{"formula": "SnRu₂Y₃", "sg": "P4/mmm", "xc": "DFT (r2SCAN)", "mean Bader charge on yttrium atoms [e]": 1.51, "mean Bader charge on ruthenium atoms [e]": -1.69, "mean Bader charge on tin atoms [e]": -1.17}
{"formula": "CaCs₂Te₂", "sg": "Ibam", "xc": "r2SCAN+rVV10", "energy above hull (E_hull) [meV atom⁻¹]": 46, "cohesive energy of the solid [eV per atom]": 3.24, "mass density [g/cc]": 3.80, "formation energy with SOC [eV per atom]": -1.479}
{"formula": "Cu₄MgSc₃", "sg": "R3̄m", "xc": "DFT (r2SCAN)", "color coordinate L*": 72, "CIELAB a* (+ red, − green)": 9, "b*": 9, "C* (CIELAB color)": 12}
{"formula": "Al₂Pd₃Y", "sg": "P6₃/mmc", "xc": "DFT (r2SCAN)", "real part ε_1 of the complex permittivity for 633 nm light": -2.2, "imaginary relative permittivity (2nk) at 633 nm": 7.4}
{"formula": "NpUCsO₆", "sg": "Imma", "xc": "DFT (r2SCAN)", "conduction-band density-of-states effective mass [m0]": 17, "electron effective density of states (Nc) at 300 K [cm⁻³]": 1.8e+21, "gap to the next-higher conduction band in the same spin channel [eV]": 0.00, "effective hole mass [m0]": 16, "density of states effective mass of holes [m0]": 12, "N_V (300 K) [cm⁻³]": 1e+21}
{"formula": "Sr2MgBr6", "sg": "P21/c", "xc": "r2SCAN+rVV10", "number of electrons in occupied 4p states per Br atom": 5.8, "VBM-referenced center of mass of the occupied Br 4p partial DOS [eV]": -1.38}
{"formula": "AgTl₂I₃", "sg": "R3̄", "xc": "r2SCAN+rVV10", "effective mass of electrons in the (001) plane [m0]": 0.43, "effective electron mass in the c direction [m0]": 0.75}
{"formula": "PtIrYSi₂", "sg": "P4/nmm", "xc": "DFT (r2SCAN)", "heat of formation [eV per atom]": -1.20}